Q: What does r2SCAN+rVV10 give for AuAgCl6 [#12]?
A: The shortest Cl–Cl distance is 2.10 angstrom, the minimum Au–Cl interatomic distance is 2.30 angstrom and the minimum Ag–Cl interatomic distance is 2.62 angstrom.

Task: estimate the r2SCAN meta-GGA result for EuRb2CsF6 [#12].
Answer: minimum Eu–F interatomic distance 2.23 angstrom, minimum Rb–F interatomic distance 2.78 angstrom and minimum Cs–F interatomic distance 2.89 angstrom

Q: What does r2SCAN+rVV10 give for C18H18Cl2F4N2Pd [#2]?
A: The minimum H–C interatomic distance is 1.08 angstrom, the minimum N–C interatomic distance is 1.29 angstrom, the minimum C–F interatomic distance is 1.35 angstrom, the minimum N–Pd interatomic distance is 2.03 angstrom and the minimum Pd–Cl interatomic distance is 2.32 angstrom.

Q: What does r2SCAN+U+rVV10 give for VCdTlCl6 [#15]?
A: The minimum V–Cl interatomic distance is 2.38 angstrom, the minimum Cd–Cl interatomic distance is 2.61 angstrom and the minimum Tl–Cl interatomic distance is 3.13 angstrom.